compound, system, method, A_iso(¹³C) [MHz], anisotropic ¹³C HFC A_aniso (A∥ = A_iso + 2A_aniso) [MHz], Voronoi atomic spin population ρ [electrons], PAW-sphere s spin population of the atom [electrons], l = 1 component of the spin population in the atom's PAW sphere [electrons]
diamond (C), "sulfur on a lattice site paired with sulfur on a lattice site, charge +1, spin 1/2, about C2h symmetry, nucleus: C with 4 C at 1.52 to 1.56 Å, 2.91 Å from the atom with the most spin, mean of 4 alike", HSE06, 11.1, 0.48, 0.003, 0.001, 0.001